Cd2MgZnSTe3 (Cm) by r²SCAN -> energy of formation -0.71 eV/atom
W2Fe3Si (P63/mmc, No. 194), point defect Hf_W, x_Hf = 8.33% by PBEsol+DMFT -> largest lasting moment of a d shell in the paramagnet 0.824 μB, largest instantaneous moment of a d shell 1.899 μB
Fe6Al2B (P-62m, No. 189), neutral point defect Va_Fe (13-fold site), 27-atom simulation cell, with respect to the elemental phases by r²SCAN -> defect formation energy 1.57 eV
Co2Si3, film, in (0001) orientation,, about 9 Å thick, with germanium in place of the outermost silicon by HSE06 -> theoretical band gap 0.00 eV
Hf3C2Si (P63/mmc, No. 194) by vdW-DF3-opt2 -> density of states within about 0.4 eV of the Fermi level 0.269 states/eV per atom
Ba2RuAlO6 (Fm-3m, No. 225) by LDA (remark: not the ground state) -> density of states within about 0.4 eV of the Fermi level 0.421 states/eV per atom, spin polarisation near the Fermi level 5.35 %, largest spin moment on one atom 0.999 μB
normal spinel nickel(II) aluminate, point defect As_Al, x_As = 25% by HSE06 -> density of states within about 0.4 eV of the Fermi level 0.000 states/eV per atom, net spin moment of the cell 4 μB, largest spin moment on one atom 1.722 μB
Ru4Pt3 (110) surface (I4/mmm, No. 139), 5.7 Å thick layer by PET-MAD-S 1.6 (machine-learned potential) -> surface energy 2.79 J/m2